* Na/TaC(100) (single adatom, bare surface): r²SCAN+rVV10 (remark: the program warned about an electronic state) distance to the nearest C atom (at the easiest hop's saddle) 2.87 Å, height above the clean surface's outermost atom (at the easiest hop's saddle) 2.52 Å, Bader charge (at the easiest hop's saddle) 0.74 e, magnitude of its Hirshfeld spin moment (at the easiest hop's saddle) 0.00 μB